{"formula": "PtSn2", "case": "(111) film, about 11 Å thick, with Ru for the outermost Sn", "xc": "GGA-PBEsol", "work function Φ [eV]": 5.1}